Calculated properties

r²SCAN+rVV10 predicts that Br$_7$Na$_5$Sr [Cmcm] has a bromine 4p occupation number per atom of 5.8 and a Br 4p-band center vs. VBM (occupied states) of -1.08 eV.
DFT-r2SCAN gives As$_4$Cu$_2$SiSn [I$\bar{4}$] a copper 3d occupation number per atom of 9.7, a copper 3d band centre (filled states only, Fermi level at zero) of -2.98 eV, a tin 5s occupation number per atom of 1.4, a tin 5s band centre (filled states only, Fermi level at zero) of -7.70 eV, a tin 5p occupation number per atom of 2.2 and a silicon 3p occupation number per atom of 2.5.
DFT-r2SCAN gives AuIn$_7$Sr$_2$ [P$\bar{4}$m2] a gold 5d occupation number per atom of 9.7, a gold 5d band centre (filled states only, Fermi level at zero) of -4.51 eV, an indium 5s occupation number per atom of 1.1, an indium 5s band centre (filled states only, Fermi level at zero) of -5.89 eV, an indium 5p occupation number per atom of 2.3 and an indium 5p band centre (filled states only, Fermi level at zero) of -2.96 eV.
DFT-r2SCAN gives O$_4$PPbRb [P2$_1$/m] a phosphorus 3p occupation number per atom of 1.0, a P 3p-band center vs. VBM (occupied states) of -4.64 eV, an oxygen 2p occupation number per atom of 5.0 and an O 2p-band center vs. VBM (occupied states) of -2.39 eV.
r²SCAN+rVV10 gives La4RhPTe2 [P2/m] a lanthanum 5d occupation number per atom of 2.0, a lanthanum 4f occupation number per atom of 0.2, a lanthanum 4f band centre (filled states only, Fermi level at zero) of -2.26 eV, a rhodium 4d occupation number per atom of 8.4, a rhodium 4d band centre (filled states only, Fermi level at zero) of -2.59 eV and a phosphorus 3p occupation number per atom of 3.8.
DFT-r2SCAN predicts that As$_2$Ca$_6$NO [P4/mmm] has a nitrogen 2p occupation number per atom of 4.9 and a nitrogen 2p band centre (filled states only, Fermi level at zero) of -3.62 eV.
DFT-r2SCAN predicts that CoNi$_5$Pt$_6$ [Immm] has a cobalt 3d occupation number per atom of 7.6, a cobalt 3d band centre (filled states only, Fermi level at zero) of -2.77 eV, a nickel 3d occupation number per atom of 8.7, a nickel 3d band centre (filled states only, Fermi level at zero) of -2.07 eV, a platinum 5d occupation number per atom of 9.0 and a platinum 5d band centre (filled states only, Fermi level at zero) of -3.73 eV.
DFT-r2SCAN predicts that AgIn8Bi2 [C2/m] has a silver 4d occupation number per atom of 9.8, a silver 4d band centre (filled states only, Fermi level at zero) of -5.17 eV, an indium 5s occupation number per atom of 1.4, an indium 5s band centre (filled states only, Fermi level at zero) of -4.69 eV, an indium 5p occupation number per atom of 1.7 and an indium 5p band centre (filled states only, Fermi level at zero) of -3.36 eV.
r²SCAN+rVV10 predicts that SbSc$_5$Te$_4$ [I4/m] has a scandium 3d occupation number per atom of 2.0, a scandium 3d band centre (filled states only, Fermi level at zero) of -2.82 eV, an antimony 5s occupation number per atom of 1.6, an antimony 5s band centre (filled states only, Fermi level at zero) of -10.30 eV, an antimony 5p occupation number per atom of 4.1 and an antimony 5p band centre (filled states only, Fermi level at zero) of -3.29 eV.
DFT-r2SCAN gives RbCO2F [P21/m] a fluorine 2p occupation number per atom of 5.5 and a F 2p-band center vs. VBM (occupied states) of -3.95 eV.
DFT-r2SCAN gives La6Rh2PtN [R3] a platinum 5d occupation number per atom of 8.9, a platinum 5d band centre (filled states only, Fermi level at zero) of -3.74 eV, a nitrogen 2p occupation number per atom of 4.0 and a nitrogen 2p band centre (filled states only, Fermi level at zero) of -2.91 eV.
DFT-r2SCAN gives In$_2$O$_8$SnTe [Cmmm] an indium 5s occupation number per atom of 0.5, an In 5s-band center vs. VBM (occupied states) of -5.10 eV, an indium 5p occupation number per atom of 0.7, an In 5p-band center vs. VBM (occupied states) of -3.41 eV, a tin 5s occupation number per atom of 0.7 and a Sn 5s-band center vs. VBM (occupied states) of -6.41 eV.
DFT-r2SCAN gives Ge3N4 [P31c] a germanium 4s occupation number per atom of 0.8, a Ge 4s-band center vs. VBM (occupied states) of -9.93 eV, a germanium 4p occupation number per atom of 1.2, a Ge 4p-band center vs. VBM (occupied states) of -4.72 eV, a nitrogen 2p occupation number per atom of 4.4 and a N 2p-band center vs. VBM (occupied states) of -3.42 eV.
DFT-r2SCAN predicts that Ca$_3$Cu$_4$Ni$_4$ [I$\bar{4}$3m] has a nickel 3d occupation number per atom of 9.0, a nickel 3d band centre (filled states only, Fermi level at zero) of -1.53 eV, a copper 3d occupation number per atom of 9.8 and a copper 3d band centre (filled states only, Fermi level at zero) of -2.74 eV.
r²SCAN+U gives AlF$_9$V$_2$ [P$\bar{3}$m1] an aluminum 3p occupation number per atom of 0.5, an Al 3p-band center vs. VBM (occupied states) of -6.28 eV, a vanadium 3d occupation number per atom of 2.9, a V 3d-band center vs. VBM (occupied states) of -2.37 eV, a fluorine 2p occupation number per atom of 5.6 and a F 2p-band center vs. VBM (occupied states) of -4.84 eV.
DFT-r2SCAN gives Co$_2$YZr$_2$ [I4/mmm] an yttrium 4d occupation number per atom of 2.0, an yttrium 4d band centre (filled states only, Fermi level at zero) of -1.78 eV, a zirconium 4d occupation number per atom of 3.2, a zirconium 4d band centre (filled states only, Fermi level at zero) of -1.77 eV, a cobalt 3d occupation number per atom of 7.9 and a cobalt 3d band centre (filled states only, Fermi level at zero) of -1.80 eV.
DFT-r2SCAN gives Ir$_4$La$_2$SbSn$_3$ [P$\bar{4}$m2] a tin 5s occupation number per atom of 1.3, a tin 5s band centre (filled states only, Fermi level at zero) of -8.17 eV, a tin 5p occupation number per atom of 2.6, a tin 5p band centre (filled states only, Fermi level at zero) of -3.56 eV, an antimony 5s occupation number per atom of 1.5 and an antimony 5s band centre (filled states only, Fermi level at zero) of -10.41 eV.
DFT-r2SCAN predicts that BaCaCuGe3 [Fmmm] has a barium 5p occupation number per atom of 6.0, a barium 5p band centre (filled states only, Fermi level at zero) of -13.42 eV, a copper 3d occupation number per atom of 9.8, a copper 3d band centre (filled states only, Fermi level at zero) of -3.25 eV, a germanium 4s occupation number per atom of 1.5 and a germanium 4s band centre (filled states only, Fermi level at zero) of -8.60 eV.
DFT-r2SCAN predicts that CsO$_8$PdRu$_2$ [C2/m] has a cesium 5p occupation number per atom of 6.0, a Cs 5p-band center vs. VBM (occupied states) of -7.88 eV, a palladium 4d occupation number per atom of 8.2, a Pd 4d-band center vs. VBM (occupied states) of -3.23 eV, a ruthenium 4d occupation number per atom of 5.4 and a Ru 4d-band center vs. VBM (occupied states) of -6.08 eV.
DFT-r2SCAN gives Ge$_2$Pt$_7$Sb [I4/mmm] an antimony 5s occupation number per atom of 1.7, an antimony 5s band centre (filled states only, Fermi level at zero) of -10.13 eV, an antimony 5p occupation number per atom of 3.1 and an antimony 5p band centre (filled states only, Fermi level at zero) of -5.64 eV.
r²SCAN+rVV10 predicts that C$_{14}$H$_{16}$MnN$_2$O$_6$ [P2$_1$/c] has a carbon 2p occupation number per atom of 2.5, a C 2p-band center vs. VBM (occupied states) of -6.15 eV, an oxygen 2p occupation number per atom of 4.8 and an O 2p-band center vs. VBM (occupied states) of -4.99 eV.
r²SCAN+rVV10 predicts that monoclinic UO<sub>2</sub>(SeO<sub>3</sub>) [P2<sub>1</sub>/m] has a uranium 6d occupation number per atom of 1.7, a U 6d-band center vs. VBM (occupied states) of -3.30 eV, a uranium 5f occupation number per atom of 2.6, a U 5f-band center vs. VBM (occupied states) of -1.74 eV, a selenium 4p occupation number per atom of 2.0 and a Se 4p-band center vs. VBM (occupied states) of -4.66 eV.
DFT-r2SCAN gives CoGaNSr$_2$ [P4/mmm] a cobalt 3d occupation number per atom of 7.6, a cobalt 3d band centre (filled states only, Fermi level at zero) of -2.51 eV, a gallium 4s occupation number per atom of 1.6, a gallium 4s band centre (filled states only, Fermi level at zero) of -5.74 eV, a gallium 4p occupation number per atom of 2.7 and a gallium 4p band centre (filled states only, Fermi level at zero) of -1.11 eV.
DFT-r2SCAN predicts that Ca$_2$PdSn$_8$ [P4/mmm] has a palladium 4d occupation number per atom of 9.3, a palladium 4d band centre (filled states only, Fermi level at zero) of -3.82 eV, a tin 5s occupation number per atom of 1.6, a tin 5s band centre (filled states only, Fermi level at zero) of -7.01 eV, a tin 5p occupation number per atom of 2.6 and a tin 5p band centre (filled states only, Fermi level at zero) of -3.13 eV.